Calculated properties

compound	case	theory	remark	average surface M–Cl_2c bond length [Å]	mean Bader charge of 2-coordinate chlorine at the surface [e]	average surface M–O_4c bond length [Å]	mean Bader charge of 4-coordinate oxygen at the surface [e]	mean bond distance from surface OH to its 4 neighbouring cations [Å]	average q_Bader of surface OH bound to 4 cations [e]
(110)-cut slab of B1-MgO (Fm-3m) with 10 cationic layers and vacuum on both sides	2×2 in-plane cell, uptake of 2 HCl per face per 50 Å²	r2SCAN+rVV10	not checked against measurements	2.40	-0.82	1.95	-1.62	2.16	-0.88